Calculations on an O atom (bonded to 1 Ga and 2 Zn; 3.84 Å from the defect) at an O vacancy holding two H (charge +2; as one H on metal and a hydroxyl; the missing O was bonded to 2 In and 1 Zn; nearest metals In at 2.0 Å, In at 2.3 Å, Zn at 2.7 Å, Ga at 3.4 Å and Ga at 3.6 Å) in amorphous InGaZnO4 with r²SCAN (remark: such values missed their lab check; a learned potential made the glass; the structure isn't a minimum in HSE06) yield an oxygen-17 quadrupolar coupling C_Q of 4.63 MHz and an asymmetry parameter η of the electric field gradient tensor of 0.14.